Calculated properties

| Compound | Symmetry | Method | V/N [A^3/atom] |
|---|---|---|---|
| K3GaO3 | P6_3/m | hybrid DFT (HSE06) | 21 |
| pyrochlore La2Ir2O7 | - | DFT (r2SCAN) | 13 |
| BeCo2S4 | Fd-3m | DFT (r2SCAN) | 14 |
| SrCuBSe3 | P6_3/m | hybrid DFT (HSE06) | 27 |
| Mo2AlGe3 | C2 | DFT (r2SCAN) | 15 |
| AgBiO2 | Pca2_1 | optB86b-vdW | 16 |
| Ti3Po2O10 | C2/c | DFT (r2SCAN) | 12 |
| Lu7Mn9Te32 | P4mm | r²SCAN+rVV10 | 30 |